First-principles data

With r2SCAN meta-GGA, we obtain for hexagonal ZrTaNi6 (#187) a wavelength (dip in reflectance) of 630 nm and a reflectance (dip in reflectance) of 57 %.

Calculations on orthorhombic La3ScSe4 (#65) with r2SCAN+rVV10 yield a wavelength (dip in reflectance) of 400 nm and a reflectance (dip in reflectance) of 10 %.

With r2SCAN meta-GGA, we obtain for tetragonal YNi2RuB (#123) a wavelength (dip in reflectance) of 700 nm and a reflectance (dip in reflectance) of 53 %.

With r2SCAN meta-GGA, we obtain for La2Pd2SiP (P-6m2) a wavelength (dip in reflectance) of 540 nm and a reflectance (dip in reflectance) of 32 %.